a-InGaZnO4 model prepared by cooling at 3 K/ps, O atom (bonded to 2 In and 2 Ga; 2.99 Å from the defect) at an O vacancy (charge +2; the missing O was bonded to 3 In; nearest metals In at 2.3 Å, In at 2.6 Å, In at 2.7 Å, Ga at 2.8 Å and Ga at 3.1 Å); r²SCAN (remark: such values missed their lab check; a learned potential made the glass); ¹⁷O quadrupolar coupling constant C_Q: 4.90 MHz; asymmetry η_Q of the quadrupole coupling tensor: 0.44